| crystal | symmetry | case | theory | result |
|---|---|---|---|---|
| Ti₂PbBaO₆ | No. 123 | - | DFT (PBEsol) | volume 12.3 Å3/atom |
| Al₂Ta₅C₃ | No. 166 | biaxial ε∥ = -1%, (0001) plane | DFT (PBE) | calculated electronic band gap 0.00 eV |
| Y2Hf3C4P | R3m | - | PET-MAD-S 1.6 (machine-learned potential) | lowest Γ-point phonon frequency excluding acoustic modes (imaginary reported as negative) 66.13 cm^-1 |
| MoW₃S₄Se₄ | No. 25 | biaxial ε∥ = +1%, (010) plane | GFN1-xTB (tight binding) | calculated lowest direct bandgap 1.203 eV |